Computed values

## pristine monoclinic HfO$_2$(-111), O atom (bonded to 2 H, and to Hf of the surface; donating an H bond to O) of intact adsorbed H2O, coverage 0.76 per nm²
r2SCAN+rVV10 results
remark: at best metastable, as a reacted form is lower
min. O-H bond distance: 0.96 Å
longest O–H bond: 1.06 Å
length of the O-Hf bond to the substrate: 2.22 Å
d(H···O) of the donated H-bond: 1.45 Å
z coordinate relative to the highest non-hydrogen atom of the slab without adsorbate: 0.7 Å